LDA run on CsKBr2 (R-3m, no. 166) finished: formation energy = -2.01 eV per atom
MACE-MPA-0 (machine-learned potential) run on Mg3ZnO4 (R-3m, no. 166) finished: formation energy = -2.48 eV per atom
r²SCAN+SOC run on ZrIr2Ga (I4/mmm, no. 139) finished: density of states within about 0.2 eV of the Fermi level = 0.255 states/eV per atom, mean Fermi velocity = 7.954 10⁵ m/s
r²SCAN50 run on In3AlP3Sb (Pmm2, no. 25), ε_biax = +2% in the (100) plane finished: calculated band gap = 3.15 eV